| crystal | space group | case | functional | remark | result |
|---|---|---|---|---|---|
| hexagonal HfTe2 (hafnium ditelluride) | P63mc, #186 | - | r²SCAN+rVV10 | - | volume per atom 31 Å³/atom |
| Ge: germanium with 2 O added and 1 Ge removed, in charge state −2, structure d24275 | - | - | DFT-r2SCAN | - | ΔE vs. initial structure 0.00 eV |
| MgGa2Se4 | P-42m | (100) surface | HSE06, with the vacuum from r²SCAN+rVV10 | - | IP (HSE06, most stable facet) 7.50 eV; EA (HSE06) 5.12 eV |
| triclinic potassium uranium oxide (K4UO5) | P-1, #2 | - | DFT-r2SCAN | - | volume per atom 18 Å³/atom |
| triclinic CaMgSi2O6 (calcium magnesium metasilicate) | P-1, #2 | temperature: 1200 | PET-MAD, by classical dynamics | - | average coefficient of linear thermal expansion between 300 K and 1200 K from MD simulations using a universal machine-learning potential 10.1 10⁻⁶/K |
| tetragonal zirconium titanium telluride (ZrTi4Te4) | I4/m, #87 | - | DFT-r2SCAN | - | heat of formation -0.8 eV per atom |
| 4H polytype of SiC containing 10^18.8 Al atoms/cm³ and 10^17.2 Sn atoms/cm³ as dopants after growth at 1950 °C in a 10^−1 bar hydrogen ambient with anion share 0.5 | - | - | r²SCAN | hydrogen from H2 or its compound with the anion, whichever gives it the lower chemical potential | log₁₀ of the valence-band hole concentration in cm⁻³ 18.08; acceptor binding energy 0.160 eV; log10 of the compensating charge concentration in cm⁻³ 13.65; dopant chemical potential relative to saturation 0.342 eV |
| hexagonal lanthanum copper phosphide (LaCuP) | P63/mmc, #194 | - | DFT-r2SCAN | - | heat of formation -1.1 eV per atom |